## the aqueous cleavage of the W-O bond of WO2(OH)-OWO2OH (a cluster model of WO3) by water, 2 further explicit waters, in pure water, hydrolysis
r²SCAN-D4/SMD//B3LYP-D4 results
remark: this method missed its lab check; rough, as its top isn't a saddle; the metal has fewer neighbors than in many solids, so may react far more easily than its film; the metal may hold too few waters; ωB97M-V's barriers on metals are below measured ones; forms with a further bridge, which can be much lower, were left out
Gibbs energy of activation at 25 °C taken as the largest increase from the reactants or any preceding minimum: 21.0 kJ/mol
log10 k (Eyring, per bond, k in s⁻¹, 25 °C, pure water): 9.1

## perovskite CaTiO3 with 1 Bi for Ca and 1 Na for Ca in 8 formula units, lowest arrangement found, stress-free, space group Pm, pseudocubic axes a ≤ b ≤ c
r²SCAN+rVV10 results
remark: this method missed its lab check; the perovskite cell's tilts and polarity may come from its cation order; the cell is polar, so this may be a frozen ferroelectric's response
soft-mode wavenumber along a: 59 cm-1
soft TO mode frequency for E ∥ b: 67 cm-1
frequency of the soft mode polarized along c: 67 cm-1
soft-mode fraction of the ionic dielectric constant along a: 0.30
soft-mode share of the b-axis lattice permittivity: 0.28
fraction of the c-axis ionic permittivity due to the soft mode: 0.20

## AlBr₂I* → AlBrI* + Br* on the Al-terminated D0₂₃ ZrAl₃(110) surface
harmonic transition-state theory on RPBE//rev-vdW-DF2 results
base-10 logarithm of the forward reaction rate constant in s⁻¹ at 200 °C: 12.3
base-10 logarithm of the forward reaction rate constant in s⁻¹ at 300 °C: 12.3
base-10 logarithm of the forward reaction rate constant in s⁻¹ at 400 °C: 12.3
log10 kb (s⁻¹ per site, unit coverages) at 300 °C: 10.1
log10 of the fraction of gas-phase collisions with the surface that lead to reaction at 300 °C: 0.0

## rutile GeO₂ (P4₂/mnm), Si_Ge-Vac_Ge associate, charge -2, C1 symmetry, atom: the defect's Si, with 6 O as neighbours
r²SCAN results
largest eigenvalue of the on-site force-constant matrix (all other atoms held fixed): 30.4 eV/Å²
middle eigenvalue of the on-site force-constant matrix with all other atoms held fixed: 22.8 eV/Å²
minimum principal value of the onsite force-constant tensor Φii (all other atoms clamped): 21.3 eV/Å²

## Si(100)-(2×1), with one OH and one H on each dimer, and every OH on the same side of the row, O atom (in a molecule with no bond to the surface; bonded to H and O; accepting an H bond from O, donating an H bond to O; one of 2 alike) of intact adsorbed H2O2, coverage 0.85 per nm²
HSE06 ΔSCF on r²SCAN+rVV10 geometries results
remark: not checked against measurements; the surface is metastable, as it has a lower form; at best metastable, as a reacted form is lower; less sure, as electrons probably drifted into a level that the hole pulls down; a charge-transfer final state, so the main line may lie higher
O 1s binding energy shift relative to the O atom bonded to H and O in gas-phase H₂O₂: -2.94 eV

## pristine (110) facet of Nb, ordered monolayer of the carboxylic acid C7H6O2 (R-COOH → RCOO* + ½ H2, R = phenyl)
r²SCAN+rVV10 on rev-vdW-DF2 geometries results
remark: this kind of calculation missed its lab check; at one density or more, a carboxylate has bent over, and binds through its carbon too
SAM packing density with the lowest energy per adsorbate (3.72 vs 4.34 vs 5.21): 3.72 molecules/nm²

## bare (101) surface of anatase TiO₂, ordered monolayer of the phosphonic acid C12H24F3O3P (R-PO(OH)2 → RPO3H* + H*, R = 12,12,12-trifluorododecyl, H* on a surface anion)
rev-vdW-DF2 results
remark: not checked against measurements; a small difference, which magnifies errors
grafting energy per additional molecule between grafting densities of 2.58 and 3.45 nm⁻² (negative = favourable): -2.8 eV

## the gas-phase abstraction Pt(acac)2 + CH3 → Pt(CH3C(O)CHC(CH2)O)(acac) + CH4, acac: acetylacetonate
ωB97X-D3(BJ) results
entropy of activation at 298 K with respect to the free reactants (doublet channel, 1 bar standard state): -121.2 J/(mol K)
zero-point energy of the doublet transition state relative to the separated reactants: -2.5 kJ/mol

## hafnon (HfSiO₄), F_O-P_Si associate, lowest-energy configuration for each charge state
DD-r²SCAN results
remark: the pair may not be bound; not checked against measurements
min eig(Pij), elastic dipole tensor, q = +2, EF − E_VBM = 0 (positive for expansion): -0.7 eV
middle eigenvalue of the elastic dipole tensor, charge state +2, EF at the valence band maximum (positive for lattice expansion): 0.4 eV
largest eigenvalue of the defect force-dipole tensor at charge +2, with the Fermi level at the valence band edge (positive when the defect expands the lattice): 4.9 eV

## amorphous In-Ga-O with In:Ga = 1:5, O atom (bonded to 3 In and 1 Ga; 3.55 Å from the defect) at interstitial H (charge +1; as a hydroxyl; nearest metals Ga at 2.3 Å, Ga at 2.5 Å, Ga at 2.7 Å, In at 2.9 Å and In at 3.1 Å)
r²SCAN results
remark: not checked against measurements; a learned potential made the glass; without the cell's charged background, about 0.2 eV higher per unit of positive charge; with the core hole its sign may differ
initial-state O 1s binding energy relative to the average for oxygen in the defect-free film: 0.21 eV
ΔEB(O 1s, initial state) with respect to the same site in the defect-free cell: 0.00 eV

## amorphous In-Ga-Zn-O (In:Ga:Zn = 5:1:6), O atom (neighbours Ga at 1.85 Å (which has 4 O), Zn at 1.97 Å (4 O), Zn at 2.10 Å (4 O), In at 2.24 Å (6 O); 3.59 Å from the defect) at an O vacancy (charge 0; the missing O was bonded to 2 In and 2 Zn; nearest metals In at 1.8 Å, In at 1.9 Å, Zn at 2.0 Å, Zn at 2.6 Å and Ga at 3.7 Å), 1 eV line broadening, absolute energy scale set by the measured peak of ZnO
r²SCAN with half a core hole results
remark: not checked against measurements; a learned potential made the glass
O K-edge absorption cross section at the 1st of 3 peaks: 1.12 Mb
σ_peak (O K-edge, 2nd of 3 peaks): 1.29 Mb
O K-edge XAS peak height (absolute cross section, 3rd of 3 peaks): 0.41 Mb

## AlH(CH₃)₂ on Al/Ni-terminated NiAl(110) with 7.5 preadsorbed CH₃ per nm², 0.94 nm² surface supercell
optB88-vdW//rev-vdW-DF2 results
remark: the same calculation in rev-vdW-DF2 missed its lab check on clean surfaces; the layer rearranges into a lower form than its reference; an adsorbed state may be short-lived
adsorption energy E_ads (negative = bound): -1.00 eV
adsorption energy penalty vs. the clean surface (positive = weaker binding): 0.73 eV